| Crystal | Symmetry | Functional | Remark | Mass enhancement of the quasiparticles |
|---|---|---|---|---|
| orthorhombic CoRhScSn | Pmmm, #47 | PBEsol+DMFT | doubtful: the result may owe much to the strain of another method's geometry | 1.642 |